Computed values

With r2SCAN+rVV10, we obtain for Cs6Ga13Ge13As8 (F-43m) an energy of formation of -0.3 eV per atom.
With r2SCAN, we obtain for Fe3Pd (Pm-3n) an energy of formation of 0.0 eV per atom.
Calculations on ordered Ba2Zr0.75Ti0.25Se0.5S3.5 (Cmmm) (no spin) with vdW-DF3-opt2 yield an energy of formation of -2.0 eV per atom.
Calculations on Zr6TlAl6C9Sb2 (P-3m1) with r2SCAN+rVV10 yield an energy of formation of -0.6 eV per atom.